First-principles data

* ordered Ge₀.₃₁₂₅Si₀.₆₈₇₅ (Cm), neutral Ge vacancy (V_Ge) (site 4 of 5), periodic cell with 32 atoms: DFT (r2SCAN) (remark: doubtful: a label or description may not fit the structure that was computed) mean outward displacement of first-shell atoms from the defect site -0.607 Å, largest atomic shift in the host crystal 2.051 Å
* ordered CdS₀.₂Se₀.₂Te₀.₆ (R3m), (11-20) surface, slab thickness = 6.7 Å: DFT (r2SCAN) VBM depth below vacuum 5.68 eV
* Sc₄NiPt₃Cu₄Sn₄ (P-43m): DFT (r2SCAN) E_form -0.65 eV atom⁻¹
* WPt₃ (P6₃/mmc): hybrid DFT (HSE06) (remark: doubtful: it includes the strain energy of another functional's geometry) E_form -0.27 eV atom⁻¹